First-principles data

Cs2HfMo3O12 (space group R32), temperature: 300 by Boltzmann equation in PET-MAD, on a structure that the potential relaxed and DFT didn't => relative coherence contribution to the lattice thermal conductivity at room temperature (BTE, machine-learned potential) 26.65 %, 4ph share of the total scattering rate of heat-carrying phonons at room temperature (phonon BTE with an ML potential) 10.7 %, mean free path above which phonons carry half of the heat at room temperature (Boltzmann transport, machine-learned potential) 3.6 nm, aa component of the lattice thermal conductivity tensor at room temperature (phonon Boltzmann equation, ML interatomic potential) 1.34 W m⁻¹ K⁻¹, bb component of the lattice thermal conductivity tensor at room temperature (BTE with MLIP force constants) 1.34 W m⁻¹ K⁻¹, lattice thermal conductivity along [001] at room temperature obtained by solving the BTE with MLIP force constants 1.83 W m⁻¹ K⁻¹
CaMgO₂ (space group #166), temperature: 300, grain: 20 by Boltzmann equation in PET-MAD, on a structure that the potential relaxed and DFT didn't => relative coherence contribution to the lattice thermal conductivity at room temperature (BTE, machine-learned potential) 2.06 %, 4ph share of the total scattering rate of heat-carrying phonons at room temperature (phonon BTE with an ML potential) 11.3 %, mean free path above which phonons carry half of the heat at room temperature (Boltzmann transport, machine-learned potential) 16.9 nm, aa component of the lattice thermal conductivity tensor at room temperature (phonon Boltzmann equation, ML interatomic potential) 13.56 W m⁻¹ K⁻¹, bb component of the lattice thermal conductivity tensor at room temperature (BTE with MLIP force constants) 13.56 W m⁻¹ K⁻¹, lattice thermal conductivity along [001] at room temperature obtained by solving the BTE with MLIP force constants 16.96 W m⁻¹ K⁻¹
LiTiNiAl (space group #216), temperature: 300 by Boltzmann equation in PET-MAD, on a structure that the potential relaxed and DFT didn't => relative coherence contribution to the lattice thermal conductivity at room temperature (BTE, machine-learned potential) 1.50 %, 4ph share of the total scattering rate of heat-carrying phonons at room temperature (phonon BTE with an ML potential) 7.0 %, mean free path above which phonons carry half of the heat at room temperature (Boltzmann transport, machine-learned potential) 37.7 nm, aa component of the lattice thermal conductivity tensor at room temperature (phonon Boltzmann equation, ML interatomic potential) 11.99 W m⁻¹ K⁻¹, bb component of the lattice thermal conductivity tensor at room temperature (BTE with MLIP force constants) 11.99 W m⁻¹ K⁻¹, lattice thermal conductivity along [001] at room temperature obtained by solving the BTE with MLIP force constants 11.99 W m⁻¹ K⁻¹
Cu3TaS4 (space group P-43m), temperature: 300 by Boltzmann equation in PET-MAD, on a structure that the potential relaxed and DFT didn't => relative coherence contribution to the lattice thermal conductivity at room temperature (BTE, machine-learned potential) 2.62 %, 4ph share of the total scattering rate of heat-carrying phonons at room temperature (phonon BTE with an ML potential) 14.2 %, mean free path above which phonons carry half of the heat at room temperature (Boltzmann transport, machine-learned potential) 69.1 nm, aa component of the lattice thermal conductivity tensor at room temperature (phonon Boltzmann equation, ML interatomic potential) 4.12 W m⁻¹ K⁻¹, bb component of the lattice thermal conductivity tensor at room temperature (BTE with MLIP force constants) 4.12 W m⁻¹ K⁻¹, lattice thermal conductivity along [001] at room temperature obtained by solving the BTE with MLIP force constants 4.12 W m⁻¹ K⁻¹
3R delafossite YCuO₂, temperature: 300 by Boltzmann equation in PET-MAD, on a structure that the potential relaxed and DFT didn't => relative coherence contribution to the lattice thermal conductivity at room temperature (BTE, machine-learned potential) 0.51 %, 4ph share of the total scattering rate of heat-carrying phonons at room temperature (phonon BTE with an ML potential) 16.2 %, mean free path above which phonons carry half of the heat at room temperature (Boltzmann transport, machine-learned potential) 159.0 nm, aa component of the lattice thermal conductivity tensor at room temperature (phonon Boltzmann equation, ML interatomic potential) 19.44 W m⁻¹ K⁻¹, bb component of the lattice thermal conductivity tensor at room temperature (BTE with MLIP force constants) 19.44 W m⁻¹ K⁻¹, lattice thermal conductivity along [001] at room temperature obtained by solving the BTE with MLIP force constants 25.87 W m⁻¹ K⁻¹
Sn17Ge2 (space group P1), temperature: 300 by Boltzmann equation in PET-MAD, on a structure that the potential relaxed and DFT didn't => relative coherence contribution to the lattice thermal conductivity at room temperature (BTE, machine-learned potential) 18.67 %, 4ph share of the total scattering rate of heat-carrying phonons at room temperature (phonon BTE with an ML potential) 17.8 %, mean free path above which phonons carry half of the heat at room temperature (Boltzmann transport, machine-learned potential) 19.4 nm, aa component of the lattice thermal conductivity tensor at room temperature (phonon Boltzmann equation, ML interatomic potential) 0.67 W m⁻¹ K⁻¹, bb component of the lattice thermal conductivity tensor at room temperature (BTE with MLIP force constants) 0.58 W m⁻¹ K⁻¹, lattice thermal conductivity along [001] at room temperature obtained by solving the BTE with MLIP force constants 0.64 W m⁻¹ K⁻¹
Ba₃SrCe₄As₈ (space group #166), temperature: 300 by Boltzmann equation in PET-OMat, on a structure that the potential relaxed and DFT didn't => relative coherence contribution to the lattice thermal conductivity at room temperature (BTE, machine-learned potential) 4.93 %, 4ph share of the total scattering rate of heat-carrying phonons at room temperature (phonon BTE with an ML potential) 11.4 %, mean free path above which phonons carry half of the heat at room temperature (Boltzmann transport, machine-learned potential) 30.7 nm, aa component of the lattice thermal conductivity tensor at room temperature (phonon Boltzmann equation, ML interatomic potential) 4.74 W m⁻¹ K⁻¹, bb component of the lattice thermal conductivity tensor at room temperature (BTE with MLIP force constants) 4.74 W m⁻¹ K⁻¹, lattice thermal conductivity along [001] at room temperature obtained by solving the BTE with MLIP force constants 5.97 W m⁻¹ K⁻¹
Ba₂SrPb₆Ge₆O₂₁ (space group #167), temperature: 300 by Boltzmann equation in PET-MAD, on a structure that the potential relaxed and DFT didn't => relative coherence contribution to the lattice thermal conductivity at room temperature (BTE, machine-learned potential) 43.85 %, 4ph share of the total scattering rate of heat-carrying phonons at room temperature (phonon BTE with an ML potential) 11.6 %, mean free path above which phonons carry half of the heat at room temperature (Boltzmann transport, machine-learned potential) 19.7 nm, aa component of the lattice thermal conductivity tensor at room temperature (phonon Boltzmann equation, ML interatomic potential) 0.69 W m⁻¹ K⁻¹, bb component of the lattice thermal conductivity tensor at room temperature (BTE with MLIP force constants) 0.69 W m⁻¹ K⁻¹, lattice thermal conductivity along [001] at room temperature obtained by solving the BTE with MLIP force constants 0.86 W m⁻¹ K⁻¹
MgVF4 (space group Pnma), temperature: 300 by Boltzmann equation in PET-OMat, on a structure that the potential relaxed and DFT didn't => relative coherence contribution to the lattice thermal conductivity at room temperature (BTE, machine-learned potential) 6.00 %, 4ph share of the total scattering rate of heat-carrying phonons at room temperature (phonon BTE with an ML potential) 8.0 %, mean free path above which phonons carry half of the heat at room temperature (Boltzmann transport, machine-learned potential) 17.3 nm, aa component of the lattice thermal conductivity tensor at room temperature (phonon Boltzmann equation, ML interatomic potential) 5.57 W m⁻¹ K⁻¹, bb component of the lattice thermal conductivity tensor at room temperature (BTE with MLIP force constants) 5.22 W m⁻¹ K⁻¹, lattice thermal conductivity along [001] at room temperature obtained by solving the BTE with MLIP force constants 14.98 W m⁻¹ K⁻¹
Zn2GaTaN4 (space group I-42m), temperature: 300 by Boltzmann equation in PET-MAD, on a structure that the potential relaxed and DFT didn't => relative coherence contribution to the lattice thermal conductivity at room temperature (BTE, machine-learned potential) 0.23 %, 4ph share of the total scattering rate of heat-carrying phonons at room temperature (phonon BTE with an ML potential) 4.4 %, mean free path above which phonons carry half of the heat at room temperature (Boltzmann transport, machine-learned potential) 217.9 nm, aa component of the lattice thermal conductivity tensor at room temperature (phonon Boltzmann equation, ML interatomic potential) 60.22 W m⁻¹ K⁻¹, bb component of the lattice thermal conductivity tensor at room temperature (BTE with MLIP force constants) 60.22 W m⁻¹ K⁻¹, lattice thermal conductivity along [001] at room temperature obtained by solving the BTE with MLIP force constants 50.85 W m⁻¹ K⁻¹
Ca₂HgAsP (space group #36), temperature: 300 by Boltzmann equation in PET-MAD, on a structure that the potential relaxed and DFT didn't => relative coherence contribution to the lattice thermal conductivity at room temperature (BTE, machine-learned potential) 21.77 %, 4ph share of the total scattering rate of heat-carrying phonons at room temperature (phonon BTE with an ML potential) 15.8 %, mean free path above which phonons carry half of the heat at room temperature (Boltzmann transport, machine-learned potential) 2.7 nm, aa component of the lattice thermal conductivity tensor at room temperature (phonon Boltzmann equation, ML interatomic potential) 0.92 W m⁻¹ K⁻¹, bb component of the lattice thermal conductivity tensor at room temperature (BTE with MLIP force constants) 0.54 W m⁻¹ K⁻¹, lattice thermal conductivity along [001] at room temperature obtained by solving the BTE with MLIP force constants 0.79 W m⁻¹ K⁻¹
ZnS (space group #216), temperature: 300, grain: 20 by Boltzmann equation in PET-MAD, on a structure that the potential relaxed and DFT didn't => relative coherence contribution to the lattice thermal conductivity at room temperature (BTE, machine-learned potential) 1.20 %, 4ph share of the total scattering rate of heat-carrying phonons at room temperature (phonon BTE with an ML potential) 23.5 %, mean free path above which phonons carry half of the heat at room temperature (Boltzmann transport, machine-learned potential) 418.1 nm, aa component of the lattice thermal conductivity tensor at room temperature (phonon Boltzmann equation, ML interatomic potential) 44.39 W m⁻¹ K⁻¹, bb component of the lattice thermal conductivity tensor at room temperature (BTE with MLIP force constants) 44.39 W m⁻¹ K⁻¹, lattice thermal conductivity along [001] at room temperature obtained by solving the BTE with MLIP force constants 44.39 W m⁻¹ K⁻¹; vs measured: thermal conductivity = 26.4 W/(m K) (zincblende, 273 K, natural mineral), thermal conductivity = 27 W/(m K) (m-ZnS grade)